Calculated properties

Formula & Symmetry & Case & experimental value & Method & Theoretical width of the largest electronic gap close to EF [eV] & Theoretical highest occupied to lowest unoccupied eigenvalue gap [eV] \\
\hline
Ta2O5 (tantalum pentoxide) & Cmmm, no. 65 & Cr(Ta), substituted fraction x = 1/8 & undoped Ta2O5 (phase not stated): band gap = 4.0 eV (approximate) & PBEsol & 0.859 & 0.859 \\